DFT (r2SCAN) gives As4 In5 P1(100) surface (I4/mmm) (6.0-Å-thick slab) a WF of 4.69 eV.

DFT (r2SCAN) gives Cd1 Zr1(001) surface (P4/nmm) (8.9-Å-thick slab) an average distance from each atom to its closest neighbor of 3.083 Å, a film thickness (nucleus to nucleus) of 6.479 Å and a smallest interatomic separation of 3.082 Å.

DFT (r2SCAN) predicts that neutral hydrogen in an interstitial position in Ba1 I1 O6 Rh1 (P312) (supercell size: 27 atoms) has a displacement d_max of the most displaced host atom of 0.559 Å.

GAM predicts that NiAl2O4 spinel (remark: doubtful: the cells may differ in a second way, such as a distortion that only some of them made, so their differences needn't come from the stated change) has a density of states within about 0.4 eV of the Fermi energy of 0.449 states/eV per atom.

DFT (r2SCAN) predicts that Sr2Au4CuSi3 (P-4m2) has a unit-cell parameter a of 4.433 Å and a cell length c of 10.11 Å.

DFT (r2SCAN) gives a neutral vacant indium site (site 1 of 4) in In9 Mg1 Y2 (P4/mmm) (supercell size: 24 atoms) an average outward movement of the atoms coordinating the defect site of -0.067 Å and a displacement d_max of the most displaced host atom of 0.161 Å.

r2SCAN+SOC predicts that In6 La1 Rh4 (I-42m) has a density of states within about 0.4 eV of the Fermi energy of 0.548 states/eV per atom.

DFT (r2SCAN) gives Ba1 S4 Ti1(001) surface (C2/c) (5.6-Å-thick slab) a VBM depth below vacuum of 5.38 eV.

r2SCAN-L gives a neutral native barium interstitial in Ba1 Ir1 O6 Pd1 (P312) (supercell size: 27 atoms) a net spin magnetisation per cell of 7 μB and a largest atomic spin magnetic moment of 1.084 μB.

HSEsol gives Cu2 Mg1 Se2 (R-3m) a theoretical E_g of 1.27 eV.

DFT (r2SCAN) predicts that Ag7 In3(100) surface (C2/m) (21.9-Å-thick slab) has a WF of 4.16 eV.

vdW-DF2 predicts that neutral copper in an interstitial position in K2 N4 Ti1 W1 (I-4) (supercell size: 40 atoms) has a theoretical widest DOS gap near the Fermi level E_F of 2.032 eV and a theoretical HOMO-LUMO gap of 0.000 eV.

DFT (PBEsol) gives Mo1 Nb1 Ti1 (P3m1) (remark: without LO-TO splitting) a highest phonon wavenumber at q = 0 (without LO–TO splitting) of 211 cm^-1.

DFT (PBEsol) gives C2 N2 Ti5 V3(010) surface (Cm) (10.2-Å-thick slab) a net magnetization of 0.11 μ_B/atom.

DFT (PBEsol) predicts that Co substituting for Mo in scheelite-type BaMoO4 (I41/a) (1 in 4) has a net spin magnetisation per cell of 1 μB and a largest atomic spin magnetic moment of 0.499 μB.

DFT (PBEsol) predicts that W2RuIr4Cu (P3m1) has a C33 of 560.8 GPa, a C44 of 128.1 GPa, a Voigt-Reuss-Hill Poisson ratio ν_VRH of 0.287, a polycrystalline longitudinal elastic wave velocity v_l of 5.283 km/s, a v_t (polycrystal) of 2.887 km/s and a θ_D from elastic constants of 396.8 K.

vdW-DF2 predicts that substitutional cadmium on the copper site in Cu1 S3 Sc1 Sn1 (P21/m) (1/6 substitution) (remark: doubtful: it includes the strain energy of another functional's geometry) has a ΔE_sub of 1.32 eV.

r2SCAN+D3(BJ) predicts that a free-standing 2D crystal of Mo1 S4 Ta1 (Pmma) (thickness of 3 layers) has an energy of cleavage of 0.49 J/m².

SevenNet-0 (machine-learned potential) gives Ga2 Ni12 Ta1 W1 (I4/mmm) a Voigt–Reuss–Hill shear modulus of 62.72 GPa, a Young's modulus (Voigt–Reuss–Hill average) of 170.9 GPa, a maximum zone-centre phonon frequency ω_max of the modelled cell of 264.8 cm^-1, a ΔE_mix vs. P4/mmm WNi6Ga and P4/mmm TaNi6Ga of 7.358 meV/atom, a Voigt-Reuss-Hill Poisson ratio ν_VRH of 0.362 and a polycrystalline longitudinal elastic wave velocity v_l of 5.217 km/s.

DFT (PBEsol) gives substitutional silicon on the tin site in Ge9 Sn1 (I-4m2) (1/5 substitution) a density of states within about 0.4 eV of the Fermi energy of 0.052 states/eV per atom.

hybrid DFT (HSE06) gives a neutral vacant phosphorus site (site 1 of 2) in Al1 As4 Ga5 P2 (P3m1) (supercell size: 36 atoms) a theoretical HOMO-LUMO gap of 0.000 eV and a largest atomic spin magnetic moment of 0.123 μB.

r2SCAN+SOC gives BaRhB (P4/nmm) a density of states within about 0.4 eV of the Fermi energy of 0.547 states/eV per atom.

DFT (PBEsol) gives Cd1 Na2 O4 Ti1(100) surface (I-4) (7.6-Å-thick slab) a VBM depth below vacuum of 5.78 eV.

PET-OMat-S (machine-learned potential) gives a neutral native hydrogen interstitial in Br1 H1 Pb1 Se1 (C2/m) (24-atom cell, chemical potentials of the pure elements) (remark: doubtful: it includes the strain energy of another functional's geometry) an E_form of 0.98 eV.

hybrid DFT (HSE06) gives a neutral Cu vacancy in CuGaSiSe4 (I-4) (35-atom cell, from the pure elements) (remark: doubtful: it includes the strain energy of another functional's geometry) an E_form of 1.73 eV.

hybrid DFT (HSE06) predicts that Ge2 Pd1 Pt5 Si1(010) surface (Amm2) (11.4-Å-thick slab) has a theoretical E_g of 0.00 eV.

PET-OMat-S (machine-learned potential) predicts that InGeTe2 (R-3m) has an average volume per atom of 28.8 Å^3/atom.

hybrid DFT (HSE06) predicts that substitutional lead on the indium site in wolframite-type InVO4 (P2/c) (1/4 substitution) (remark: doubtful: it includes the strain energy of another functional's geometry) has a ΔE_sub of 2.50 eV.

hybrid DFT (HSE06) gives Co1 Pt2(100) surface (I4/mmm) (5.4-Å-thick slab) a net magnetization of 0.97 μ_B/atom.

hybrid DFT (HSE06) gives Nb1 O8 Ta1 Ti2(010) surface (Immm) (9.9-Å-thick slab) (remark: doubtful: it includes the strain energy of another functional's geometry) a surface formation energy of 0.87 J/m².

DFT (r2SCAN) predicts that In1 Nb1 Ta1(100) surface (I4mm) (5.2-Å-thick slab) has an average distance from each atom to its closest neighbor of 2.734 Å, a film thickness (nucleus to nucleus) of 3.932 Å and a smallest interatomic separation of 2.646 Å.

DFT (r2SCAN) predicts that substitutional bismuth on the silicon site (next to 3 Pt and 6 Zr) in Pt1 Si1 Zr1 (P31m) (1/9 substitution) has a ΔE_sub of 2.78 eV.